Calculated properties

(100) Cu₂SrSi₂ surface (#139), t_film = 4.1 Å by PBEsol => specific surface energy 1.2 J/m²
CdCuLaAs₂ (#156), zinc dopant on a copper site, site fraction 1/6 by r2SCAN+D3(BJ)-ATM+SOC (remark: doubtful: it includes the strain energy of another functional's geometry) => substitutional energy 0.2 eV
Cu₇Pt₃Co₂ (#65) by MACE-MPA-0 (machine-learned potential) => polycrystalline shear modulus in the Voigt-Reuss-Hill approximation 63.86 GPa, Hill Young's modulus EH 170.2 GPa, frequency of the highest optical mode at Γ in the computed cell 219.8 1/cm, mixing energy relative to Co₅Cu₇ and Pt₅Cu₇ in the Cmmm structure -19.96 meV/atom, νH 0.332, vL (polycrystal) 4.546 km/s
Nb₂HfC₃ (#164), titanium dopant on a niobium site, site fraction 1/8 by r2SCAN+SOC => density of states within about 0.4 eV of the Fermi energy 0.273 states/eV per atom
(100) AgSr₈ surface (#139), t_film = 13.7 Å by HSE06 (remark: doubtful: it includes the strain energy of another functional's geometry) => specific surface energy 0.3 J/m²
(112̄0) ordered ScP₀.₅As₀.₅ surface (#166), t_film = 7.5 Å by r2SCAN => specific surface energy 1.5 J/m²
AgAl5 (P3m1) by r2SCAN+SOC => density of states within about 0.4 eV of the Fermi energy 0.343 states/eV per atom
YCuBi2 (P4/nmm), (100) surface, 4.5 Å film by BLYP (remark: doubtful: it includes the strain energy of another functional's geometry) => specific surface energy 0.2 J/m²
ordered Hf₀.₅Ti₁.₅CAs (#156) by PET-MAD-S 1.6 (machine-learned potential) (remark: without LO-TO splitting) => maximum zone-center phonon frequency (no LO-TO splitting) 559 1/cm
MgNaRb₂F₆ (#139), cesium dopant on a rubidium site, site fraction 1/6 by r2SCAN => substitutional energy 0.1 eV
MoBi₂O₆ (#136), antimony dopant on a bismuth site, site fraction 1/8 by r2SCAN => length of lattice vector a 4.996 Å, volumetric strain based on volume per atom 0.073 %
VLaN₂ (#144) by r2SCAN+rVV10 => density of states within about 0.4 eV of the Fermi energy 0.584 states/eV per atom
Cs5KH4F2 (C2/m) by HSE06 => Debye temperature from elastic constants 165.4 K
(110) NbTi₈ surface (#139), t_film = 18.4 Å by HSE06 => calculated energy gap 0.0 eV
(101) Ti₂Y₂O₅S₂ surface (#139), t_film = 7.4 Å by HSE06 => E_vac − E_VBM 5.5 eV
Sn₂GeSe₃ (#156) by r2SCAN => V/N 26 A^3/atom